Calculated properties

a shorted capacitor of wurtzite Al0.67Sc0.33N (0001) between Ir-ended IrAl(001) electrodes, 8 cation planes thick, ordered alloy with zigzag chains of the rarer cation, CsCl-type IrAl strained to fit the film, abrupt single-domain model, at the interface that the polarization points away from; r²SCAN+rVV10 (remark: not checked against measurements; the electrode is strained by up to 5.7%); interfacial Al–Ir contact density (Al in the film, Ir in the electrode) 12.1 per nm²; shortest Al(film)–Ir(electrode) distance 2.71 Å; interatomic distance averaged over Al(film)···Ir(electrode) contacts 2.96 Å
a shorted capacitor of wurtzite AlN (0001) between O-ended IrO2(101) electrodes, 8 cation planes thick, rutile IrO2 strained to fit the film, single domain, at the interface that the polarization points away from; r²SCAN+rVV10 (remark: not checked against measurements; an electrode reconstructed; an interface reacted); interfacial Al–Ir contact density (Al in the film, Ir in the electrode) 8.0 per nm²; shortest Al(film)–Ir(electrode) distance 2.79 Å; interatomic distance averaged over Al(film)···Ir(electrode) contacts 2.99 Å